- hexagonal SnHgCa [P63mc, No. 186], (10-10) surface plane, film 16.6 angstroms in thickness: r2SCAN+SOC (remark: doubtful: it includes the strain energy of another functional's geometry) γ_surf 1.0 J/m^2
- Nb2Co3Sn [P63/mmc], (10-10) surface, 4.3 Å film: DFT (LDA) (remark: doubtful: it includes the strain energy of another functional's geometry) γ_surf 3.3 J/m^2
- Zr3Al2O [P4132], (001) surface, 7.3 Å film: DFT-PBEsol γ_surf 2.0 J/m^2
- tetragonal ScCaSe2 [P4/mmm, No. 123], (110) surface plane, film 8.4 angstroms in thickness: DFT-PBEsol γ_surf 0.4 J/m^2
- SrLaPt2As2 [P-3m1], (11-20) surface, 4.3 Å film: DFT-r2SCAN γ_surf 1.0 J/m^2
- rhombohedral CuAg [R-3m, No. 166], (11-20) surface plane, film 4.1 angstroms in thickness: rMS-RPBEl (remark: doubtful: it includes the strain energy of another functional's geometry) γ_surf 1.1 J/m^2
- monoclinic CuLa3O6 [P2/m, No. 10], (110) surface plane, film 9.5 angstroms in thickness: MACE-MPA-0+D3(BJ) (machine-learned potential) γ_surf 0.9 J/m^2
- Ba2GaSnAs [P21/m], (010) surface, 9.2 Å film: HSE12 (remark: doubtful: it includes the strain energy of another functional's geometry) γ_surf 0.7 J/m^2